DFT results

| crystal | symmetry | system | theory | result |
|---|---|---|---|---|
| Cd₈Mg₂SeSTe₈ | P1, No. 1 | at 6 GPa | DFT-r2SCAN | lattice constant a 7.587 Å; lattice constant b 8.811 Å; lattice constant c 9.695 Å; density 5.836 g/cm³; mean distance to the nearest neighbour 2.614 Å; shortest distance from Se to its first shell of neighbours 2.471 Å |
| BaPb2Hf3O9 | Cmmm | - | MACE-MPA-0 (machine-learned potential) | volume 14.5 Å³/atom |